Calculated properties

According to r²SCAN, K3Sn(HF2)F6 [C2/c] has a density of 3.09 g/cm³.
According to r²SCAN, InTa(PO₄)₂ [C2/m] has a density of 4.26 g/cm³.
According to r²SCAN+rVV10, Ba2IrGa2 [R-3m] has a density of 6.50 g/cm³.
According to r²SCAN+U, Mn₂AlO₄ [Pnma] has a density of 4.25 g/cm³.